amorphous HfO$_2$ surface bearing 6.7 OH groups per nm², diethylzinc adsorbed on a full inhibitor layer of aniline (bound by aniline + OH* → C6H6N* + H2O; 4.2 per nm²), less one molecule per cell,, 1.19 nm² periodic slab model by optB88-vdW//r2SCAN+rVV10 (remark: not checked against measurements; one patch of a glass that a learned potential made) => adsorption energy of the intact molecule, negative when bound -0.82 eV
bare molybdenum(110), MoF6 adsorbed on a full inhibitor layer of aniline (bound by aniline → C6H6N* + ½ H2; 2.6 per nm²), 1.54 nm² periodic slab model by optB88-vdW//r2SCAN+rVV10 (remark: not checked against measurements; the adsorbed precursor is ionized, so this holds only at about one per cell) => adsorption energy of the intact molecule, negative when bound -1.95 eV
W(110), with half a layer of O in threefold hollows (2×1), MoCl5 adsorbed on a full inhibitor layer of aniline (bound by aniline → C6H6N* + ½ H2; 3.5 per nm²), 1.70 nm² cell by rev-vdW-DF2//r2SCAN+rVV10 (remark: not checked against measurements; the adsorbed precursor is ionized, so this holds only at about one per cell) => adsorption energy of the intact molecule, negative when bound -0.79 eV
OH-terminated wz-CoO(0001), 5.7 bridge-bonded OH per nm², a model for cobalt's native oxide, tricarbonyl(trimethylenemethane)ruthenium adsorbed on a full inhibitor layer of (dimethylamino)trimethylsilane (bound by SiMe3(NMe2) + H* → SiC3H9* + C2H7N; 2.8 per nm²), less one molecule per cell,, 1.40 nm² periodic slab model by rev-vdW-DF2//r2SCAN+rVV10 (remark: not checked against measurements; this method nearly closes the oxide's gap) => adsorption energy of the intact molecule, negative when bound -0.64 eV
amorphous SiO2 with 4.1 OH per nm², dicarbonyl(methylcyclopentadienyl)(nitrosyl)molybdenum adsorbed on a full inhibitor layer of acetic acid (bound by AcOH + OH* → C2H3O2* + H2O; 3.4 per nm²), 1.45 nm² cell by HSE06-D3(BJ)//r2SCAN+rVV10 (remark: not checked against measurements; one patch of a glass that a learned potential made; the slab has a lower form) => adsorption energy of the intact molecule, negative when bound -0.76 eV
bare rhodium(111), bis(ethylcyclopentadienyl)ruthenium adsorbed on a full inhibitor layer of butanethiol (bound by BuSH → C4H9S* + ½ H2; 7.0 per nm²), 0.99 nm² periodic slab model by rev-vdW-DF2//r2SCAN+rVV10 (remark: not checked against measurements; its electronic state is in doubt; r2SCAN+rVV10's magnetism here may be an artefact) => adsorption energy of the intact molecule, negative when bound -0.53 eV
rutile SnO$_2$(110) with 4.7 nm⁻² terminal OH and 4.7 nm⁻² bridging OH, MoO2Cl2 adsorbed on a full inhibitor layer of (dimethylamino)trimethylsilane (bound by SiMe3(NMe2) + H* → SiC3H9* + C2H7N; 2.3 per nm²), less one molecule per cell,, 1.29 nm² periodic slab model by HSE06-D3(BJ)//r2SCAN+rVV10 (remark: not checked against measurements; sensitive to the slab's thickness) => adsorption energy of the intact molecule, negative when bound -1.13 eV
bare copper(111), tetrakis(dimethylamido)hafnium adsorbed on a full inhibitor layer of butyltrihydroxysilane (bound by Si(nBu)(OH)3 → SiC4H11O3* + ½ H2; 5.4 per nm²), less one molecule per cell,, 1.48 nm² periodic slab model by r2SCAN+rVV10 (remark: not checked against measurements; the reference layer relaxed to a lower form) => adsorption energy of the intact molecule, negative when bound -0.64 eV
bare TiN(100), MoO2Cl2 adsorbed on a full inhibitor layer of methanesulfonic acid (bound by MeSO3H → CH3SO3* + ½ H2; 5.6 per nm²), 1.78 nm² cell by rev-vdW-DF2//r2SCAN+rVV10 (remark: not checked against measurements; its electronic state is in doubt) => adsorption energy of the intact molecule, negative when bound -0.35 eV
bare cobalt(0001), dicarbonyl(cyclopentadienyl)cobalt adsorbed on a full inhibitor layer of aniline (bound by aniline → C6H6N* + ½ H2; 2.0 per nm²), 1.47 nm² periodic slab model by rev-vdW-DF2//r2SCAN+rVV10 (remark: not checked against measurements; the inhibitors move aside, over an unknown barrier) => adsorption energy of the intact molecule, negative when bound -0.71 eV
β-Si$_3$N$_4$(0001) slab with surface densities of 6.0 nm⁻² for Cl and 6.0 nm⁻² for NH, MoCl5 adsorbed, 1.50 nm² periodic slab model by optB88-vdW//r2SCAN+rVV10 (remark: not checked against measurements) => adsorption energy of the intact molecule, negative when bound -0.50 eV
amorphous Al2O3 with 7.2 OH per nm², bis(acetylacetonato)dioxomolybdenum adsorbed on a full inhibitor layer of aniline (bound by aniline + OH* → C6H6N* + H2O; 4.5 per nm²), less one molecule per cell,, 1.11 nm² cell by HSE06-D3(BJ)//r2SCAN+rVV10 (remark: not checked against measurements; crowded by its periodic images; one patch of a glass that a learned potential made; the slab has a lower form) => adsorption energy of the intact molecule, negative when bound -0.95 eV
bare ruthenium(0001), tris(acetylacetonato)ruthenium adsorbed on a full inhibitor layer of acetic acid (bound by AcOH → C2H3O2* + ½ H2; 7.6 per nm²), 1.57 nm² periodic slab model by r2SCAN+rVV10 (remark: not checked against measurements) => adsorption energy of the intact molecule, negative when bound -0.62 eV
amorphous WO$_3$ slab with 4.1 OH per nm², standing in for the native oxide on W, on which O-H* + MoO$_2$Br$_2$ → O-MoO$_2$Br* + HBr has taken place, H2 adsorbed, 1.46 nm² periodic slab model by optB88-vdW//r2SCAN+rVV10 (remark: not checked against measurements; one patch of a glass that a learned potential made) => adsorption energy of the intact molecule, negative when bound -0.14 eV
Si(100) (2×1) reconstructed surface with every dimer atom capped by one H, bis(acetylacetonato)dioxomolybdenum adsorbed, 2.36 nm² periodic slab model by r2SCAN+rVV10 (remark: not checked against measurements) => adsorption energy of the intact molecule, negative when bound -0.78 eV
bare NiSi(010), in the setting Pnma, whose b is the shortest axis, MoF6 adsorbed, 1.13 nm² cell by rev-vdW-DF2//r2SCAN+rVV10 (remark: not checked against measurements; a lower, reacted state exists; the adsorbed molecule has a nearly broken bond; the slab has a lower form) => adsorption energy of the intact molecule, negative when bound -2.55 eV
hydroxylated m-ZrO$_2$($\bar{1}$11) with 4.5 bridging OH/nm², H2O adsorbed on a full inhibitor layer of ethanol (bound by EtOH + OH* → C2H5O* + H2O; 4.5 per nm²), 1.33 nm² periodic slab model by optB88-vdW//r2SCAN+rVV10 (remark: r2SCAN+rVV10 missed its lab check on layers' densities and losses) => adsorption energy of the intact molecule, negative when bound -1.14 eV
Si0.5Ge0.5(100)-(2×1), with one H on each dimer atom, MoO2Cl2 adsorbed, 1.22 nm² cell by HSE06-D3(BJ)//r2SCAN+rVV10 (remark: not checked against measurements; one random arrangement of the alloy) => adsorption energy of the intact molecule, negative when bound -0.67 eV
model native oxide of Mo: a-MoO$_3$, 4.1 OH nm⁻², MoCl5 adsorbed on a full inhibitor layer of acetic acid (bound by AcOH + OH* → C2H3O2* + H2O; 4.1 per nm²), 1.46 nm² periodic slab model by optB88-vdW//r2SCAN+rVV10 (remark: not checked against measurements; a structure isn't fully relaxed; one patch of a glass that a learned potential made; the reference layer relaxed to a lower form) => adsorption energy of the intact molecule, negative when bound -1.20 eV